Calculated properties

Formula; Symmetry; System; Functional; Remark; Result
V2Ir3Zn; P4/mmm; -; PET-MAD-S 1.6 (machine-learned potential); -; bulk modulus 225 GPa
CoPt2Pd5; I4/mmm; opposite spins on successive (110) layers; DFT-r2SCAN; doubtful: the cells may be in different spin or electronic states, so their differences needn't come from the stated change; density of states within about 0.4 eV of the Fermi level 1.399 states/eV per atom
AgTeS2; Pmn21; (010) biaxial strain, ε = -1%; DFT-r2SCAN; -; volume 24.6 Å³/atom
Ta2W3Co4; P-3m1; -; HISS; -; net magnetic moment 0.93 μB/atom